Computed values

- α-cristobalite SiO2(101) with 4.9 Q³ silanols/nm², C atom (in C4H11NSi; bonded to 3 H and Si) of the adsorbed product of the step O-SiMe2(NMe2)* + H → O-SiMe(NMe2)(CH2)* + H2 (earlier: SiMe2(NMe2)2 binds at O-H and loses NMe2 as HNMe2), coverage 0.61 × 10¹⁴ cm⁻²: r2SCAN+rVV10 (remark: the product may have lower forms) bond length d(C-H) 1.09 Å, bond length d(C-Si) 1.85 Å, Δz above the uppermost heavy atom of the adsorbate-free surface 1.8 Å
- hydroxylated m-HfO2(-111) with terminal and bridging OH coverages of 2.3 and 2.3 nm⁻², C atom (in C9H17HfN2O3; bonded to H, 2 C and Hf; one of 5 alike) of the adsorbed product of the step O-Hf(C5H5)(NMe2)2* + O3 → O-Hf(C5H5)(NMe2)(NMeCH2-OOOH)* (earlier: HfCp(NMe2)3 binds at O-H and loses NMe2 as HNMe2), coverage 0.76 × 10¹⁴ cm⁻²: r2SCAN+rVV10 (remark: the product may have lower forms) bond length d(C-H) 1.07 Å, length of the C–C bond 1.41 Å, bond length d(C-Hf) 2.60 Å, Δz above the uppermost heavy atom of the adsorbate-free surface 3.1 Å